{"formula": "Rb2HgBr3Cl", "sg": "Cm", "xc": "r2SCAN+SOC", "calculated min. direct gap [eV]": 2.722}
{"formula": "Sr2AlNbO6", "sg": "Fm-3m", "case": "+1% biaxial strain in the (001) plane", "xc": "r2SCAN", "calculated min. direct gap [eV]": 3.383}